[HISS] vacant O site near the interface of orthorhombic-phase HfO2(100) on amorphous SiO2, 3.0 Å deep in the a-SiO2 layer measured from interface 1, bonded to 2 Si (remark: one site in one model; shallow levels aren't counted): most stable charge state for E_F at the valence band maximum of orthorhombic HfO2 = 2 e, most stable charge state for E_F at the conduction band minimum of orthorhombic HfO2 = 0.00 e
[TASK] vacant O site near the interface of orthorhombic-phase HfO2(100) on amorphous Al2O3, 2.1 Å on the HfO2 (orthorhombic) side of interface 2, site bonded to 3 hafnium atoms (remark: one site in one model; shallow levels aren't counted): most stable charge state for E_F at the valence band maximum of orthorhombic HfO2 = 2 e, most stable charge state for E_F at the conduction band minimum of orthorhombic HfO2 = -2 e